1. HF/trifluoroacetic acid at 280 °C and 15000 Pa: B3LYP-D3(BJ) saddle energies with OrbMol vibrations in Eyring rates (remark: the pressure is the additive's, beside 1,000 Pa of HF) fraction of the nitride etch rate due to the additive 0.95, log₁₀ of the nitride selectivity S_nitride 3.75